First-principles data

Calculations on InGaTe (P3m1, trigonal) (-2% axial strain in the [0001] direction) with r2SCAN+SOC yield a volume of 27.5 A^3/atom.
Calculations on Na2WO2F4 (C2/m, monoclinic) with DFT (PBEsol) yield a ΔE_f of -2.46 eV atom⁻¹.
With DFT-LDA, we obtain for Mg2ZnCd2O5 (Imm2, orthorhombic) a volume of 13.2 A^3/atom.
Calculations on ZrVBr6 (P-31m, trigonal) with rVV10 yield a volume of 29.8 A^3/atom.
With r2SCAN meta-GGA, we obtain for Ca2Os2Ge2C (C2/m, monoclinic) (in the unit cell of Ca2Fe2Ge2C) a mean NN distance of 2.234 Å and an average distance from the Os site to the atoms in its nearest-neighbour shell of 1.845 Å.
Calculations on NbRu3B (Pm-3m, cubic) with rev-vdW-DF2 yield a lowest zone-centre optic mode frequency (negative when imaginary) of 83.95 cm^-1.
With SevenNet-0 (machine-learned potential), we obtain for CaPbF6 (R-3) (remark: doubtful: it relaxed to a cell whose proportions differ from the given one's by over 8%) a ΔE_f of -2.67 eV atom⁻¹.
With r2SCAN meta-GGA, we obtain for Zr3Co2In3 (P-62m, hexagonal) an electronic DOS in a window of about ±0.2 eV centered on the Fermi energy of 0.481 states/eV per atom.
Calculations on La4PAsBiSb (P2/m, monoclinic) with HSE06 hybrid DFT (remark: without LO-TO splitting) yield a highest optical phonon frequency at Γ of 207 cm^-1.
With HSE06+BSE, we obtain for Fr2AgBiBr6 (Fm-3m, cubic) a lowest direct exciton binding energy of 0.444 eV and a BSE refractive index at 589 nm of 2.532.
Calculations on MgZn2In2Se6 (P1, triclinic) (ε_biax = +1% in the (100) plane) with HSE06 hybrid DFT yield a calculated band gap E_g of 1.93 eV.
Calculations on caesium hexafluorohafnate (P-3m1, trigonal) with r2SCAN meta-GGA (remark: without LO-TO splitting) yield a highest optical phonon frequency at Γ of 581 cm^-1.
Calculations on InGaAlBSb4 (Pm, monoclinic) with r2SCAN meta-GGA yield a volumetric mass density of 5.321 g/cm^3, a mean NN distance of 2.509 Å, a cell length a of 7.404 Å, a unit-cell edge length b of 4.249 Å, a c-axis lattice parameter of 7.481 Å and an angle between the a and c axes of the conventional cell of 109.8 degrees.
With EV93, we obtain for titanium orthosilicate (Cmmm, orthorhombic) an electron effective mass m* of 0.92 mₑ.
With DFT (PBEsol), we obtain for CaYIr3Rh (R3m, rhombohedral) a polycrystalline longitudinal elastic wave velocity v_l of 4.765 km/s, a transverse sound velocity v_t of the polycrystalline aggregate of 2.423 km/s and a Debye temperature (elastic) of 311.9 K.
With r2SCAN meta-GGA, we obtain for KLiNb2O6 (R3, rhombohedral) a volume of 12.5 A^3/atom.